crystal	case	method	remark	result
slab model of the orthorhombic Pca21 HfO2 (010) surface (free-standing, 6 cation layers)	polar c axis, 2 O replaced with F (2 F per O) on each face of a 26 Å² surface cell	HSE06 on r²SCAN+rVV10 geometries	not checked against measurements; the k-mesh can miss a band edge	mean electron affinity χ of the two faces, referenced to the bulk conduction band minimum 2.28 eV
slab model of the orthorhombic Pca21 ZrO2 (001) surface (free-standing, 6 cation layers)	polar axis [001], coverage of 3 H2O per 27 Å² on each face, with 1 H⁺ per 27 Å² shifted from the positive face to the negative face	HSE06 on r²SCAN+rVV10 geometries	not checked against measurements; some molecules are loosely bound and turn easily; sensitive to the arrangement of H; the k-mesh can miss a band edge	χ (bulk CBM, P⁺ surface) 1.64 eV; electron affinity (EA) based on the bulk conduction band edge, on the face with negative polarisation charge 0.62 eV